| compound | system | theory | remark | average out-of-plane polar cation–anion displacement in the bulk [Å] |
|---|---|---|---|---|
| shorted PbTiO₃-based FeCAP (P4mm phase, (001) orientation) with Al(001) electrodes | film of 16 cation layers, bottom termination TiO₂, top termination PbO, face-centred cubic Al electrodes matched to the film lattice, ideal abrupt interfaces, single-domain, P directed toward the bottom interface | r2SCAN+rVV10 | not checked against measurements | 0.41 |